Computed values

Q: What does PET-MAD-S 1.6 (machine-learned potential) give for Sc₂Pd₂Ge₃ (scandium palladium germanide) in Cmcm?
A: The formation energy is -0.8 eV/atom.

Task: estimate the TM result for MgAl2SeS3 in Cm.
Answer: formation energy -1.2 eV/atom

Task: estimate the DFT (LDA) result for Mg₂Sc₂Pd₅Pt₇ intermetallic in I4̄2m (remark: doubtful: it includes the strain energy of another functional's geometry).
Answer: formation energy -0.8 eV/atom

Task: estimate the optPBE-vdW result for a sheet of Cu2MoSe4 in P-42m (1 layer) (remark: doubtful: it includes the strain energy of another functional's geometry).
Answer: formation energy -0.2 eV/atom

Task: estimate the PET-OMat-S (machine-learned potential) result for Rh3CuZn2 in Cmmm.
Answer: formation energy -0.2 eV/atom

Q: What does DFT (r2SCAN) give for Ag₃Ti₃Hf₃Hg₂Mg in Cmm2?
A: The formation energy is -0.1 eV/atom.

Q: What does r²SCAN+D3(BJ)-ATM give for LiSrHTa₂O₇ in Ama2?
A: The formation energy is -2.9 eV/atom.

Task: estimate the TPSS result for a two-dimensional (2D) nanosheet of HgTeSe₂ in C2/m (1 layer thick) (remark: doubtful: it includes the strain energy of another functional's geometry).
Answer: formation energy 0.0 eV/atom